DFT results

## amorphous HfO2 surface with an OH density of 6.7 nm⁻², reaction [C4H9S]* + ZnEt2 → Et* + [C4H9S]ZnEt (ZnEt2 = diethylzinc) at a full inhibitor layer of butanethiol (bound by BuSH + OH* → C4H9S* + H2O; 3.3 per nm²), less one molecule per cell,, 1.19 nm² supercell
HSE06-D3(BJ)//r2SCAN+rVV10 results
remark: not checked against measurements; one patch of a glass that a learned potential made
transition-state energy (relative to the separated reactants): 0.17 eV
activation barrier (from the adsorbed state): 0.95 eV
reaction energy (from the separated reactants to the adsorbed products): 0.11 eV
reaction energy (from the separated reactants to the separated products): 2.04 eV

## amorphous SiO2 surface with an OH density of 4.1 nm⁻², reaction O-H* + MoO2Cl2 → O-MoO2Cl* + HCl at a full inhibitor layer of (dimethylamino)dimethyl(octyl)silane (bound by SiMe2(nOct)(NMe2) + H* → SiC10H23* + C2H7N; 2.8 per nm²), less one molecule per cell,, 1.45 nm² supercell
r2SCAN+rVV10 results
remark: not checked against measurements; one patch of a glass that a learned potential made; the reference layer relaxed to a lower form; the slab has a lower form
transition-state energy (relative to the separated reactants): 0.29 eV
activation barrier (from the adsorbed state): 0.91 eV
reaction energy (from the separated reactants to the adsorbed products): 0.22 eV
reaction energy (from the separated reactants to the separated products): 0.24 eV

## clean TiN(100) surface, reaction [C6H6N]* + Mo(MeCp)(CO)2(NO) → [C6H6N]Mo(MeCp)(CO)(NO)* + CO (Mo(MeCp)(CO)2(NO) = dicarbonyl(methylcyclopentadienyl)(nitrosyl)molybdenum) at a full inhibitor layer of aniline (bound by aniline → C6H6N* + ½ H2; 4.5 per nm²), less one molecule per cell,, 1.78 nm² supercell
rev-vdW-DF2//r2SCAN+rVV10 results
remark: not checked against measurements; from a constrained structure, not a true saddle
transition-state energy (relative to the separated reactants): 1.18 eV

## clean W(110), reaction [C5H15N2Si]* + Hf(NMe2)4 → NMe2* + [C5H15N2Si]Hf(NMe2)3* (Hf(NMe2)4 = tetrakis(dimethylamido)hafnium) at a full inhibitor layer of tris(dimethylamino)(methyl)silane (bound by SiMe(NMe2)3 → SiC5H15N2* + C2H6N*; 1.3 per nm²), 1.48 nm² supercell
r2SCAN+rVV10 results
remark: not checked against measurements; from a constrained structure, not a true saddle
transition-state energy (relative to the separated reactants): 2.82 eV
activation barrier (from the adsorbed state): 3.75 eV

## clean Ru(0001), reaction Ru(EtCp)2 → C14H17Ru* + H* (by C-H scission; Ru(EtCp)2 = bis(ethylcyclopentadienyl)ruthenium) at a full inhibitor layer of benzoic acid (bound by PhCOOH → C7H5O2* + ½ H2; 1.9 per nm²), 1.57 nm² supercell
optB88-vdW//r2SCAN+rVV10 results
remark: not checked against measurements; the inhibitors move aside, over an unknown barrier
transition-state energy (relative to the separated reactants): 0.75 eV
activation barrier (from the adsorbed state): 1.87 eV
shift of the transition-state energy by the inhibitor (inhibited less uninhibited surface, each at its best site): 2.42 eV
reaction energy (from the separated reactants to the adsorbed products): 0.51 eV

## clean Cu(100), reaction Ru(EtCp)2 → C14H17Ru* + H* (by C-H scission; Ru(EtCp)2 = bis(ethylcyclopentadienyl)ruthenium) at a full inhibitor layer of butanethiol (bound by BuSH → C4H9S* + ½ H2; 5.9 per nm²), 1.01 nm² supercell
rev-vdW-DF2//r2SCAN+rVV10 results
remark: not checked against measurements; a surface atom is drawn up, over an unknown barrier; from a constrained structure, not a true saddle; its electronic state is in doubt
transition-state energy (relative to the separated reactants): 3.81 eV
shift of the transition-state energy by the inhibitor (inhibited less uninhibited surface, each at its best site): 3.52 eV